Calculations on an Al interstitial (Al_{i}) in alpha-Al2O3 (net spin 0 μB at charge +1 and 1 μB at charge 0, in a metastable form at charge +1) with HSE06 yield a generalised configuration coordinate offset ΔQ between the +1 and 0 charge states of 2.80 amu^½ Å and a peak atomic displacement for the +1/0 charge-state pair of 0.43 angstrom.
With r2SCAN, we obtain for Mg on Si's site next to interstitial C in 4H-SiC (P63mc) (on the quasi-cubic site of Si, net spin 1 μB at charge -1 and 0 μB at charge -2) a generalised configuration coordinate offset ΔQ between the -1 and -2 charge states of 0.84 amu^½ Å and a peak atomic displacement for the -1/-2 charge-state pair of 0.08 angstrom.
Calculations on the Si-vacancy pair (SiGa–VGa) in hexagonal GaN (net spin 1 μB at charge +1 and 2 μB at charge 0) with HSE06 (remark: the spin is unsure; may be a broken-symmetry spin state) yield a generalised configuration coordinate offset ΔQ between the +1 and 0 charge states of 1.82 amu^½ Å and a peak atomic displacement for the +1/0 charge-state pair of 0.17 angstrom.
With HISS, we obtain for the N-C pair (N_{Si}–C_{i}) in Si-I (net spin 0 μB at charge +1 and 1 μB at charge 0) a generalised configuration coordinate offset ΔQ between the +1 and 0 charge states of 1.69 amu^½ Å and a peak atomic displacement for the +1/0 charge-state pair of 0.29 angstrom.